Calculated properties

N₂O on α-quartz SiO₂(0001) with 9.7 geminal silanols per nm², coverage 0.70 per nm², intact / r2SCAN+rVV10 / surface deformation energy: 0.01 eV / adsorbate deformation energy: 0.00 eV / ΔE_int of the deformed adsorbate and slab: -0.26 eV / nonlocal dispersion contribution to the adsorption energy: -0.12 eV / adsorption-induced change in zero-point energy: 0.02 eV / highest harmonic wavenumber of the adsorbate: 2346 cm-1
NF₃ adsorbate on the clean (0001) surface of ruthenium, coverage 0.99 per nm², intact / r2SCAN+rVV10 (remark: at best metastable, as a reacted form is lower in r2SCAN+rVV10) / surface deformation energy: 0.12 eV / adsorbate deformation energy: 0.06 eV / ΔE_int of the deformed adsorbate and slab: -0.81 eV / nonlocal dispersion contribution to the adsorption energy: -0.28 eV / adsorption-induced change in zero-point energy: -0.02 eV / highest harmonic wavenumber of the adsorbate: 699 cm-1
TiCl4 adsorbed on GaN(0001), with H on three in four of the top Ga atoms, coverage 0.95 per nm², intact / r2SCAN+rVV10 (remark: the slab has an unscreened polarization field; a bond of the surface opens) / surface deformation energy: 0.85 eV / adsorbate deformation energy: 1.15 eV / ΔE_int of the deformed adsorbate and slab: -3.90 eV / nonlocal dispersion contribution to the adsorption energy: -0.53 eV / adsorption-induced change in zero-point energy: 0.02 eV / highest harmonic wavenumber of the adsorbate: 470 cm-1
BH₃ on a suspended single layer of MoS₂, coverage 0.72 per nm², intact / r2SCAN+rVV10 / surface deformation energy: 0.02 eV / adsorbate deformation energy: 0.36 eV / ΔE_int of the deformed adsorbate and slab: -1.18 eV / nonlocal dispersion contribution to the adsorption energy: -0.15 eV / adsorption-induced change in zero-point energy: 0.10 eV / highest harmonic wavenumber of the adsorbate: 2544 cm-1
SiMe3F adsorbed on amorphous Al2O3 with 7.2 OH per nm², coverage 0.90 per nm², intact / r2SCAN+rVV10 (remark: one small patch, and a learned potential made the glass; the surface is metastable, as it has a lower form) / surface deformation energy: 0.28 eV / adsorbate deformation energy: 0.08 eV / ΔE_int of the deformed adsorbate and slab: -1.19 eV / nonlocal dispersion contribution to the adsorption energy: -0.33 eV
AlMe2Cl adsorbed on TiN(111), with a full layer of F in the places of the next N, coverage 1.08 per nm², intact / r2SCAN+rVV10 (remark: an idealized termination) / surface deformation energy: 0.15 eV / adsorbate deformation energy: 0.14 eV / ΔE_int of the deformed adsorbate and slab: -0.86 eV / nonlocal dispersion contribution to the adsorption energy: -0.36 eV
NH2 adsorbed on amorphous Si2N2O with 1.7 NH2, 3.4 OH and 3.4 NH per nm², coverage 0.85 per nm², intact / r2SCAN+rVV10 (remark: one small patch, and a learned potential made the glass; the surface is metastable, as it has a lower form; a bond of the surface opens) / surface deformation energy: 4.27 eV / adsorbate deformation energy: 0.06 eV / ΔE_int of the deformed adsorbate and slab: -5.81 eV / nonlocal dispersion contribution to the adsorption energy: -0.13 eV / adsorption-induced change in zero-point energy: 0.20 eV / highest harmonic wavenumber of the adsorbate: 3641 cm-1
ZnMe2 adsorbed on Si(100)-(2×1), with one Cl on each dimer atom, coverage 0.85 per nm², intact / r2SCAN+rVV10 (remark: at best metastable, as a reacted form is lower in r2SCAN+rVV10) / surface deformation energy: 0.00 eV / adsorbate deformation energy: 0.00 eV / ΔE_int of the deformed adsorbate and slab: -0.30 eV / nonlocal dispersion contribution to the adsorption energy: -0.19 eV